First-principles data

PBEsol gives fcc Pd an incompressibility of 205 GPa. As measured, Pd (Fm-3m) has a bulk modulus of 180 GPa (fcc).
rev-vdW-DF2 gives orthorhombic Pb₂CdMgO₄ (space group No. 25) an incompressibility of 28 GPa.